{"formula": "Ni", "sg": "No. 225", "case": "I hopping between interstitial positions, ferromagnetic, at rest I takes a site of Ni and pushes that atom out, under 1 bar of I2, as if the solution stayed dilute and no compound formed", "xc": "RPBE + harmonic transition-state theory", "remark": "not checked against measurements; the lowest interstitial has a host atom off its site, which may take a high barrier to reach; in the undisturbed crystal it would dissolve less, bind to vacancies more strongly and perhaps move faster; the small cell strains the interstitial, raising its energy; the small cell strains the saddle, raising its energy", "log10 permeability in atoms/(m·s) at 100 °C": -83.5, "log10 permeability in atoms/(m·s) at 400 °C": -38.3, "log10 permeability in atoms/(m·s) at 800 °C": -17.3}
{"formula": "single oxygen vacancy flanked by 2 N that substitute for 2 O, near the interface of amorphous HfO2 on amorphous Al2O3", "case": "z = 0.1 Å into amorphous Al2O3, with z = 0 at interface 1", "xc": "HSE06", "remark": "one site in one model", "net spin magnetic moment in charge state +5 [μ_B]": 1, "max. Hirshfeld spin per atom (N, q = +5) [μ_B]": 0.63}
{"formula": "(10-10) face of AlN, otherwise bare", "case": "reaction OH* + H* → O* + H2(g) (elimination from an adsorbed fragment; the group's H leaves with the other site's H, and its O atom bonds to that site) at two bonded surface atoms (Al-OH and N-H), simulation box cross-sectional area: 1.23 nm2", "xc": "HSE06-D3(BJ)//r²SCAN+rVV10", "remark": "its k-points omit Γ, so the gap may be too wide", "calculated pre-reaction bandgap of the thin slab with surface states included [eV]": 4.19, "highest occupied level of the slab relative to the vacuum level before the reaction [eV]": -6.56, "lowest unoccupied eigenvalue of the slab prior to the step (E_vac = 0) [eV]": -2.37, "calculated band gap of the thin slab after the reaction step (surface states included, any gas-phase product removed) [eV]": 4.22, "vacuum-referenced highest occupied level of the reacted slab once any volatile product has desorbed [eV]": -6.63, "E_LUMO − E_vac of the slab after reaction, with any gaseous byproduct removed [eV]": -2.41}
{"formula": "SiHI2 adsorbed on Si-terminated IrSi(011) (b < a < c) precovered with 8.9 Cl nm⁻²", "case": "slab area 1.57 × 10⁻¹⁴ cm² per cell", "xc": "rev-vdW-DF2", "net atoms-in-molecules (AIM) charge of the adsorbate [e]": 0.96, "adsorbate-induced work function change [eV]": -0.43, "largest harmonic frequency of the adsorbed species [1/cm]": 1913}
{"formula": "gallium nitride (GaN)", "case": "Be_Ga-Va_Ga pair, global-minimum configuration found for each charge state", "xc": "r2SCAN", "remark": "the spin is unsure; not checked against measurements", "relaxation volume (charge state -1, electron reservoir at the VBM) [Å³]": -4.4, "charge-state -1 relaxation volume, Fermi level pinned to the conduction band edge [Å³]": -10.1, "change in formation energy per unit tensile biaxial strain in the (001) plane for charge state -1 with the Fermi level at the valence band maximum [meV/%]": 100, "strain derivative of the defect formation energy for uniaxial stress along [100] (tensile strain positive), charge state -1, E_F at the VBM, minimum over defect orientations [meV/%]": 16, "upper limit over orientations of the formation energy vs. tensile strain slope, uniaxial stress along [100], charge -1, Fermi energy at the valence band edge [meV/%]": 50}
{"formula": "S in-diffusion saddle point at the (111)-oriented Mo surface", "case": "1.9 S/nm², most stable surface site ↔ most stable subsurface site at 2.15–4.3 Å depth", "xc": "rev-vdW-DF2", "remark": "the saddle leads to a state with a displaced host atom", "height of S relative to the top atomic plane of the clean surface [Å]": -3.63, "minimum S–Mo interatomic distance [Å]": 2.18, "partial charge on S from Bader analysis [e]": -1.03}
{"formula": "zircon (ZrSiO4)", "case": "Y_Zr defect, charge +1, spin 1, about C1 symmetry, nucleus: O with 1 Si at 1.67 Å, 1 Zr at 2.20 Å and 1 Y at 2.61 Å, with the most spin", "xc": "HSE06", "isotropic part of the ¹⁷O hyperfine tensor [MHz]": -26.1, "¹⁷O anisotropic hfi parameter (A∥ − a)/2 [MHz]": -45.7, "¹⁷O quadrupole coupling constant [MHz]": -9.84, "quadrupolar asymmetry parameter η_Q": 0.74, "site spin magnetisation (Voronoi-cell integration) [electrons]": 0.580, "s contribution to the site's PAW-sphere spin magnetisation [electrons]": 0.011}
{"formula": "PtF6 adsorbed on Si-terminated PtSi(011) (b < a < c) precovered with 5.7 Cl nm⁻²", "case": "slab area 1.58 × 10⁻¹⁴ cm² per cell", "xc": "RPBE//rev-vdW-DF2", "remark": "the same calculation in rev-vdW-DF2 missed its lab check on clean surfaces; the surface itself rearranges; the layer rearranges into a higher form than its reference, and a lower one may exist; an adsorbed state may be short-lived", "binding energy to the surface (negative if bound) [eV]": -2.75}
{"formula": "oxygen vacancy near the a-Al2O3/a-SiO2 interface", "case": "2.1 Å into the amorphous Al2O3 from interface 1, total charge +2, reaction: H in the O vacancy + H on a nearby anion → the vacancy + H2", "xc": "HSE06 + transition-state theory with a kT/h prefactor", "remark": "one path at one site in one model; an end point may not be fully relaxed; may include a change elsewhere in the stack; the path dips below its start; the reactants have a lower arrangement; not checked against measurements", "log10 of the zero-point-energy-corrected forward reaction frequency in Hz (s⁻¹) at 125 °C": 2.5, "log10 of the zero-point-energy-corrected forward reaction frequency in Hz (s⁻¹) at 400 °C": 7.0}
{"formula": "reaction Hf(CH3NCH2)(N(CH3)2)2(Cp)* → Hf(N(CH3)2)2(Cp)* + CH3NCH2* on Si-terminated HfSi(210) (axes b < c < a)", "xc": "harmonic transition-state theory on optB88-vdW//rev-vdW-DF2", "remark": "the same calculation in rev-vdW-DF2 missed its lab check on barriers; no saddle was found on the path", "log10 of the forward rate constant in s⁻¹ at 200 °C": 11.1, "log10 of the forward rate constant in s⁻¹ at 300 °C": 11.7, "log10 of the forward rate constant in s⁻¹ at 400 °C": 12.1, "log10 of the reverse rate coefficient in s⁻¹ per surface site at 300 °C, for unit coverages of the reacting species": 4.6}
{"formula": "Cu-Be compound CuBe", "sg": "No. 221", "case": "shear plane (110), shear direction [1-11], remaining stresses zero", "xc": "r2SCAN", "remark": "the structure may change to another form before the highest stress", "normal strain ε_n across the shear plane at γ = 20.1% [%]": 2.5, "normal strain ε_n across the shear plane at γ = 21% [%]": 2.6, "normal strain ε_n across the shear plane at γ = 24.5% [%]": 3.0, "normal strain ε_n across the shear plane at γ = 26.2% [%]": 3.2, "normal strain ε_n across the shear plane at γ = 28% [%]": 3.4}
{"formula": "baddeleyite-type HfO2", "case": "In_Hf-Nb_Hf pair, global-minimum configuration found for each charge state", "xc": "DD-r²SCAN", "remark": "not checked against measurements", "relaxation volume (charge state -1, electron reservoir at the VBM) [Å³]": 3.1, "charge-state -1 relaxation volume, Fermi level pinned to the conduction band edge [Å³]": 1.9}